Computed values

## amorphous Zr0.9Sc0.1O1.95–GaN interface
r2SCAN with hybrid band edges results
remark: a learned potential made the glass
hole barrier: 1.149 eV

## crystalline NbZrC2 on amorphous HfO2 with 4.5 O/nm² between them
r2SCAN with HSE06 band edges results
remark: a learned potential made the glass; doubtful
hole barrier: 4.282 eV

## Os3Co gate on amorphous SiO2
r2SCAN with HSE06 band edges results
remark: a learned potential made the glass; doubtful
hole barrier: 4.689 eV

## crystalline V3Al gate on amorphous ZrO2, with 7 O/nm² at the interface
r2SCAN with HSE06 band edges results
remark: a learned potential made the glass; doubtful
hole barrier: 3.958 eV